DFT results

With r2SCAN, we obtain for MnMgBiO6 in P-1 (remark: may be too low, without LO-TO splitting) a highest phonon frequency of 663 cm-1.
Calculations on ordered Mg0.5Hg0.5Se in P3m1 (for T = 300 K) with r2SCAN+rVV10 yield a frequency below which heat is carried in 100 nm grains (50%) of 67 cm-1 and a frequency below which heat is carried in 100 nm grains (90%) of 97 cm-1.
Calculations on Bi2ZnMnO6 in P4mm with r2SCAN+U (remark: has imaginary modes; without LO-TO splitting) yield a top optical phonon of 710 cm-1.
With r2SCAN+rVV10, we obtain for Sn2CdMgP4 in I-4 a calculated band gap of 1.35 eV.
Calculations on InCdAgS3 in Cm with r2SCAN+rVV10 and r2SCAN (remark: signs depend on the cell's orientation) yield a piezoelectric strain coefficient (d31) of -1.7 pC/N, a piezoelectric strain coefficient (d32) of 5.7 pC/N, a piezoelectric strain coefficient (d33) of -4.0 pC/N and a piezoelectric strain coefficient (d35) of -10.9 pC/N.
With r2SCAN+rVV10, we obtain for SnICl in Pnma (remark: without LO-TO splitting) a top optical phonon of 223 cm-1.
With r2SCAN, we obtain for ThNCl in P4/nmm (at 600 K) a median speed (heat carriers along the best direction) of 2.2 km/s and a median lifetime (heat carriers along the best direction) of 2.9 ps.
Calculations on electrons in YCu2InO4 in P-3m1 with HSE06+SOC yield a Seebeck coefficient at 600 K (doping 1e+18 per cm³) of -518 μV/K, a Seebeck coefficient at 600 K (doping 1e+19 per cm³) of -322 μV/K and a Seebeck coefficient at 600 K (doping 1e+20 per cm³) of -139 μV/K.
Calculations on hole transport in monobasic lead sulfate (Pb2O(SO4)) in C2/m with HSE06+SOC yield a Seebeck coefficient at 600 K (doping 1e+18 per cm³) of 744 μV/K, a Seebeck coefficient at 600 K (doping 1e+19 per cm³) of 545 μV/K, a Seebeck coefficient at 600 K (doping 1e+20 per cm³) of 348 μV/K and a Seebeck coefficient at 600 K (doping 1e+21 per cm³) of 160 μV/K.
With r2SCAN+rVV10, we obtain for C4H6O6Zn in P21/c an isochoric specific heat at 298 K of 0.899 J/(g K).
Calculations on Y2WO6 in P212121 with r2SCAN yield an energy above hull of 16 meV/atom, a cohesive energy of 7.00 eV/atom, a density of 6.50 g/cm³ and a formation energy with spin-orbit coupling of -3.299 eV/atom. Measurements on Y2WO6 (P2/c) find a formation enthalpy of -2929 kJ/mol. Measurements on Y2WO6 (P21/m) find a density of 6630 kg/m³.
With r2SCAN+rVV10, we obtain for Cs3In2Cl9 in R-3c (at 300 K) a cubic forces at classical thermal displacements percent of harmonic of 24, a four phonon percent of heat carrying phonons scattering of 14 and a tunnelling percent of conductivity of 25.
With HSE06+SOC, we obtain for ScBi3Se6 in P21/m a undoped Seebeck coefficient (best conducting, 300 K) of -818 μV/K, a undoped Seebeck coefficient (best conducting, 600 K) of -487 μV/K, a undoped Seebeck coefficient (best conducting, 900 K) of -358 μV/K, a undoped Seebeck coefficient (second, 300 K) of 543 μV/K, a undoped Seebeck coefficient (second, 600 K) of -70 μV/K and a undoped Seebeck coefficient (second, 900 K) of -5 μV/K.
Calculations on InSiTe3 in P-31m (for T = 600 K) with r2SCAN+rVV10 yield a median speed (heat carriers along the worst direction) of 1.2 km/s and a median lifetime (heat carriers along the worst direction) of 27 ps.
Calculations on holes in InF3 in R-3c with r2SCAN+SOC (remark: The holes are so heavy that they may hop rather than move in bands, which the calculation assumes) yield a Seebeck coefficient at 300 K (doping 1e+18 per cm³) of 797 μV/K, a Seebeck coefficient at 300 K (doping 1e+19 per cm³) of 599 μV/K, a Seebeck coefficient at 300 K (doping 1e+20 per cm³) of 403 μV/K and a Seebeck coefficient at 300 K (doping 1e+21 per cm³) of 220 μV/K.
Calculations on BaSrNI in R-3m with r2SCAN+rVV10 yield a rms displacement along one axis at 0 K (Ba) of 0.040 Å, a rms displacement along one axis at 0 K (Sr) of 0.043 Å, a rms displacement along one axis at 0 K (N) of 0.072 Å and a rms displacement along one axis at 0 K (I) of 0.043 Å.